{"compound": "hexagonal ScReC2", "space_group": "P6_3/mmc, #194", "method": "BLYP", "average volume per atom [A^3/atom]": 11.2}
{"compound": "trigonal Mg6Se5Te", "space_group": "P3m1, #156", "method": "DFT-r2SCAN", "average volume per atom [A^3/atom]": 27.5}